Formula, Case, Method, Remark, Result
O vacancy with Mg in place of Hf beside it near the interface of amorphous HfO2 on amorphous In2O3, distance from interface 1 into the amorphous HfO2: 0.0 Å, DFT-HSE06, one site in one model, net spin magnetic moment in charge state 0 0.00 μB
S-site Co in free-standing 2H-WS2 single layer, -, DFT-HSE06, "may be a broken-symmetry spin state; such sites, shapes and spins missed their lab check", total magnetic moment (spin only) in charge state 0 1 μB
interstitial H near the interface of monoclinic HfO2(001) on amorphous SiO2, "6.3 Å into the amorphous SiO2 from interface 1, bonded to 1 O at charge +1, bonded to 1 Si at charge -1", DFT-HSE06, one site in one model; its depth differs with its charge, "net spin magnetic moment in charge state -1 0.00 μB; nearest-neighbor distance of the H atom, to Si, charge state -1 1.484 Å; intrinsic atomic orbital (IAO) partial charge of H in charge state -1 -0.20 e"
C on O's site with added F near the interface of amorphous Al2O3 on amorphous InGaZnO4, 2.8 Å into the amorphous InGaZnO4 from interface 1, DFT-HSE06, one site in one model, net spin magnetic moment in charge state +3 0.00 μB
isolated Bi adatom on an unsupported 1T-ZrSe2 monolayer, -, DFT-HSE06, "such sites, shapes and spins missed their lab check", "total magnetic moment (spin only) in charge state +2 1 μB; separation between the Bi atom and its closest neighbour, Se, for q = +2 2.67 Å; Bi atom height h relative to the outer atomic plane of the sheet at charge +2 1.88 Å; atomic charge of Bi by Bader partitioning, total charge +2 0.93 e; total magnetic moment (spin only) in charge state +1 0.0 μB; separation between the Bi atom and its closest neighbour, Se, for q = +1 2.68 Å"
interstitial H near the interface of SiO2 on the polar faces of 4H-SiC, "1.5 Å into the amorphous SiO2 from interface 2, the C face, (000-1), of 4H-SiC against SiO2, bonded to 2 O at charge +1, bonded to 1 O at charge -1", DFT-HSE06, "one site in one model; the H stays a proton, with its electrons on the stack's own atoms", "net spin magnetic moment in charge state 0 1 μB; nearest-neighbor distance of the H atom, to O, charge state 0 0.972 Å; intrinsic atomic orbital (IAO) partial charge of H in charge state 0 0.39 e; highest Hirshfeld atomic spin density, on C, q = 0 0.56 μB"
O vacancy with added H near the amorphous SiO2/amorphous InGaZnO4 interface, distance from interface 1 into the amorphous SiO2: 1.6 Å, DFT-HSE06, one site in one model; the passivant doesn't stay bonded at the defect, "net spin magnetic moment in charge state +3 0.00 μB; nearest-neighbor distance of the H atom, to O, charge state +3 0.967 Å; intrinsic atomic orbital (IAO) partial charge of H in charge state +3 0.45 e"
interstitial H near the Si3N4/Si(001) interface, "interface 1, 2.1 Å deep in Si, 1 bonded Si neighbours when charged +1, 1 when charged -1", DFT-HSE06, one site in one model; its depth differs with its charge, "net spin magnetic moment in charge state +1 0.00 μB; nearest-neighbor distance of the H atom, to Si, charge state +1 1.517 Å; intrinsic atomic orbital (IAO) partial charge of H in charge state +1 -0.12 e"